Computed values

monoclinic Ti2V3C4 (C2/m) was studied in r2SCAN, where its density equals 5.33 g/cm³, its energy above competing phases equals 43 meV/atom, its cohesive energy equals 6.73 eV/atom and its states at Fermi level equals 0.42 per eV per atom. Within Boltzmann equation in the hybrid HSE06, orthorhombic Ti2VO4 (Fdd2) (temperature: 300) is found to have a mean width of the phonons, as a share of their frequency, at 300 K by the Boltzmann equation in HSE06 of 1.45 % and a share of the lattice thermal conductivity that is tunnelling between modes at 300 K by the Boltzmann equation in HSE06 of 4.96 %. CuV2O6 (P-1) was studied in HSE06, on the structure from r2SCAN+U, where its electronic permittivity equals 4.51. orthorhombic CuMg2InS4 (Pmn21) was studied in r2SCAN+rVV10, where its calculated least direct gap equals 1.54 eV. orthorhombic Cd2SeS (Pna21) (temperature: 600, bands: hse06, carriers: electrons, doping: 19) was studied in AMSET without the carriers' screening of phonons (r2SCAN's bands fitted to HSE06's, with spin-orbit coupling), where its Seebeck coefficient with 10¹⁹ electrons per cm³ at 600 K by AMSET equals -159 μV/K, its peak power factor with electrons at 600 K by AMSET equals 3.4 μW/(cm K²), its peak power factor with electrons at 600 K by AMSET along the best axis equals 3.6 μW/(cm K²), its ratio of the best axis's peak power factor with electrons at 600 K by AMSET to the worst axis's at that doping equals 1.1 and its peak figure of merit with electrons at 600 K for an assumed lattice equals 0.17. Y4AuTe3 (Pm-3m) was studied in r2SCAN+rVV10, where its density equals 6.86 g/cm³, its energy above competing phases equals 110 meV/atom, its cohesive energy equals 4.90 eV/atom and its states at Fermi level equals 0.80 per eV per atom. Within r2SCAN+rVV10, tetragonal CuHg2AlTe4 (I-4) (temperature: 300) is found to have a lattice thermal conductivity in its best direction at 300 K by the Boltzmann equation in r2SCAN of 1.18 W/(m K), a mean lattice thermal conductivity with one isotope of each element at 300 K by the Boltzmann equation in r2SCAN of 1.16 W/(m K), a share of the heat-carrying phonons' scattering that is by four-phonon collisions at 300 K by the Boltzmann equation in r2SCAN of 29.6 %, a free path beyond which half of the heat is carried at 300 K by the Boltzmann equation in r2SCAN of 68.8 nm, a lattice thermal conductivity along a at 300 K by the Boltzmann equation in r2SCAN of 1.15 W/(m K) and a lattice thermal conductivity along b at 300 K by the Boltzmann equation in r2SCAN of 1.15 W/(m K). Ca5NbN5 (Pbcm) was studied in r2SCAN, where its volume equals 16 Å³/atom. Within Boltzmann equation in r2SCAN, InAlO3 (P63/mmc) is found to have a share of the lattice thermal conductivity that is tunnelling between modes at 300 K by the Boltzmann equation in r2SCAN of 0.96 %, a ratio of the best direction's lattice thermal conductivity to the worst's at 300 K by the Boltzmann equation in r2SCAN of 1.14, a lattice thermal conductivity in its worst direction at 300 K by the Boltzmann equation in r2SCAN of 26.31 W/(m K), a mean width of the phonons, as a share of their frequency, at 300 K by the Boltzmann equation in r2SCAN of 1.04 %, a mean lattice thermal conductivity at 300 K by the Boltzmann equation in r2SCAN of 28.79 W/(m K) and a mean lattice thermal conductivity in r2SCAN at 300 K in grains of 20 nm of 8.76 W/(m K). orthorhombic BiCuTe2 (Pnma) was studied in AMSET (on HSE06's bands), where its mobility of electrons in the photodiode equals 63.7 cm²/(V s) and its mobility of holes in the photodiode equals 42.9 cm²/(V s). Within r2SCAN+U, Sr2VCl6 (P21/c) (remark: the magnetic order is undecided) is found to have a net magnetic moment of 0.3 μB/atom. Within r2SCANh, monoclinic CuGaTeSe (Cc) is found to have a static dielectric constant of 11. cubic MgAgBi (F-43m) was studied in r2SCAN+rVV10 (remark: without scattering by electrons; metallic, and in good metals electrons carry most of the heat; the lattice part leaves out scattering by electrons, so may be too high), where its lattice thermal conductivity along a at 300 K by the Boltzmann equation in r2SCAN equals 2.91 W/(m K), its lattice thermal conductivity along b at 300 K by the Boltzmann equation in r2SCAN equals 2.91 W/(m K), its lattice thermal conductivity along c at 300 K by the Boltzmann equation in r2SCAN equals 2.91 W/(m K), its mean lattice thermal conductivity with one isotope of each element at 300 K by the Boltzmann equation in r2SCAN equals 2.92 W/(m K) and its lattice thermal conductivity in its best direction at 300 K by the Boltzmann equation in r2SCAN equals 2.91 W/(m K). A (11-1)-oriented surface of monoclinic Mo6Fe11C5 (C2/m) was studied in r2SCAN, where its surface energy equals 2.7 J/m2. monoclinic NaCuSe2 (P21/c) was studied in r2SCAN+rVV10, where its shear modulus equals 19 GPa and its Young's modulus equals 50 GPa. Within ensemble Monte Carlo (on r2SCAN's valleys corrected by HSE06), tetragonal AgZn2InS4 (I-4) (bands: hse06, direction: fastest, kelvin: 300, field: 100, length: 50) is found to have a mean velocity of electrons over their first 50 nm at 100 kV/cm of 2.36 10⁷ cm/s and an electron mobility along the field by Monte Carlo of 570 cm²/(V s).